First-principles data

Task: estimate the DFT-r2SCAN result for orthorhombic Mn2CuAl3 (Cmmm, #65).
Answer: partial DOS of Mn 3d states at EF per eV and Mn atom 0.49, partial DOS of Cu 3d states at EF per eV and Cu atom 0.076 and partial DOS of Al 3p states at EF per eV and Al atom 0.17

Task: estimate the DFT-r2SCAN result for Y4Ga2O (I4/mmm).
Answer: partial DOS of Y 4d states at EF per eV and Y atom 0.28, partial DOS of Ga 4s states at EF per eV and Ga atom 0.013, partial DOS of Ga 4p states at EF per eV and Ga atom 0.25 and partial DOS of O 2p states at EF per eV and O atom 0.016

Task: estimate the DFT-r2SCAN result for hexagonal ScZrCd6 (P-6m2, #187).
Answer: partial DOS of Sc 3d states at EF per eV and Sc atom 1.06, partial DOS of Zr 4d states at EF per eV and Zr atom 1.06 and partial DOS of Cd 4d states at EF per eV and Cd atom 0.010

Q: What does DFT-r2SCAN give for trigonal Pd3Cu2Zn (P-3m1, #164)?
A: The partial DOS of Pd 4d states at EF per eV and Pd atom is 0.12, the partial DOS of Cu 3d states at EF per eV and Cu atom is 0.13 and the partial DOS of Zn 3d states at EF per eV and Zn atom is 0.005.

Q: What does DFT-r2SCAN give for rhombohedral Ti2MoCo6Ni3 (R3m, #160)?
A: The partial DOS of Ti 3d states at EF per eV and Ti atom is 0.18, the partial DOS of Mo 4d states at EF per eV and Mo atom is 0.38, the partial DOS of Co 3d states at EF per eV and Co atom is 0.53 and the partial DOS of Ni 3d states at EF per eV and Ni atom is 0.44.

Task: estimate the DFT-r2SCAN result for tetragonal Mg2TiPd9 (P4/mmm, #123).
Answer: partial DOS of Ti 3d states at EF per eV and Ti atom 0.85 and partial DOS of Pd 4d states at EF per eV and Pd atom 0.82

Task: estimate the DFT-r2SCAN result for orthorhombic TaFeNiRh (Pmmm, #47).
Answer: partial DOS of Ta 5d states at EF per eV and Ta atom 0.24, partial DOS of Fe 3d states at EF per eV and Fe atom 0.61, partial DOS of Ni 3d states at EF per eV and Ni atom 0.23 and partial DOS of Rh 4d states at EF per eV and Rh atom 0.15

Task: estimate the DFT-r2SCAN result for monoclinic Ni2GeS3 (Cc, #9).
Answer: partial DOS of Ni 3d states at EF per eV and Ni atom 1.17, partial DOS of Ge 4s states at EF per eV and Ge atom 0.042, partial DOS of Ge 4p states at EF per eV and Ge atom 0.11 and partial DOS of S 3p states at EF per eV and S atom 0.32

Q: What does DFT-r2SCAN give for Mg8PtIn2 (Immm)?
A: The partial DOS of Pt 5d states at EF per eV and Pt atom is 0.087, the partial DOS of In 5s states at EF per eV and In atom is 0.063 and the partial DOS of In 5p states at EF per eV and In atom is 0.62.

Q: What does r2SCAN+U+rVV10 give for monoclinic K3Ag2NiBr9 (P21/m, #11)?
A: The partial DOS of Ag 4d states at EF per eV and Ag atom is 0.42, the partial DOS of Ni 3d states at EF per eV and Ni atom is 0.096 and the partial DOS of Br 4p states at EF per eV and Br atom is 0.26.

Task: estimate the DFT-r2SCAN result for rhombohedral BaIr2O6 (R3, #146).
Answer: partial DOS of Ba 5d states at EF per eV and Ba atom 0.039, partial DOS of Ir 5d states at EF per eV and Ir atom 0.66 and partial DOS of O 2p states at EF per eV and O atom 0.19

Q: What does DFT-r2SCAN give for Ca3Au8Bi (R3m)?
A: The partial DOS of Ca 3d states at EF per eV and Ca atom is 0.25, the partial DOS of Au 5d states at EF per eV and Au atom is 0.081, the partial DOS of Bi 6s states at EF per eV and Bi atom is 0.030 and the partial DOS of Bi 6p states at EF per eV and Bi atom is 0.59.

Q: What does DFT-r2SCAN give for monoclinic Y4Rh2Zn5 (P2/m, #10)?
A: The partial DOS of Y 4d states at EF per eV and Y atom is 0.93, the partial DOS of Rh 4d states at EF per eV and Rh atom is 0.37 and the partial DOS of Zn 3d states at EF per eV and Zn atom is 0.010.

Q: What does DFT-r2SCAN give for tetragonal Zr4CoAu (P4/mcc, #124)?
A: The partial DOS of Zr 4d states at EF per eV and Zr atom is 1.01, the partial DOS of Co 3d states at EF per eV and Co atom is 0.70 and the partial DOS of Au 5d states at EF per eV and Au atom is 0.090.

Q: What does DFT-r2SCAN give for rhombohedral Ag12Au6Al (R-3, #148)?
A: The partial DOS of Ag 4d states at EF per eV and Ag atom is 0.049, the partial DOS of Au 5d states at EF per eV and Au atom is 0.084 and the partial DOS of Al 3p states at EF per eV and Al atom is 0.64.

Task: estimate the DFT-r2SCAN result for Y2CoSi (Amm2).
Answer: partial DOS of Y 4d states at EF per eV and Y atom 0.50, partial DOS of Co 3d states at EF per eV and Co atom 0.81 and partial DOS of Si 3p states at EF per eV and Si atom 0.52

Task: estimate the DFT-r2SCAN result for LaCeNiSe4 (P21/m).
Answer: partial DOS of La 5d states at EF per eV and La atom 0.11, partial DOS of La 4f states at EF per eV and La atom 0.044, partial DOS of Ce 5d states at EF per eV and Ce atom 0.20, partial DOS of Ce 4f states at EF per eV and Ce atom 0.88, partial DOS of Ni 3d states at EF per eV and Ni atom 1.27 and partial DOS of Se 4p states at EF per eV and Se atom 0.16

Task: estimate the DFT-r2SCAN result for tetragonal Ba2Pd3Sn4Bi (P-4m2, #115).
Answer: partial DOS of Ba 5d states at EF per eV and Ba atom 0.46, partial DOS of Pd 4d states at EF per eV and Pd atom 0.23, partial DOS of Sn 5s states at EF per eV and Sn atom 0.061, partial DOS of Sn 5p states at EF per eV and Sn atom 0.50, partial DOS of Bi 6s states at EF per eV and Bi atom 0.055 and partial DOS of Bi 6p states at EF per eV and Bi atom 0.23

Q: What does DFT-r2SCAN give for monoclinic Am2(CN2)3 (C2/m, #12)?
A: The partial DOS of Am 6d states at EF per eV and Am atom is 0.013, the partial DOS of Am 5f states at EF per eV and Am atom is 0.52, the partial DOS of C 2p states at EF per eV and C atom is 0.005 and the partial DOS of N 2p states at EF per eV and N atom is 0.026.

Task: estimate the DFT-r2SCAN result for tetragonal Zr2AlSb3 (P-4m2, #115).
Answer: partial DOS of Zr 4d states at EF per eV and Zr atom 0.54, partial DOS of Al 3p states at EF per eV and Al atom 0.23, partial DOS of Sb 5s states at EF per eV and Sb atom 0.008 and partial DOS of Sb 5p states at EF per eV and Sb atom 0.17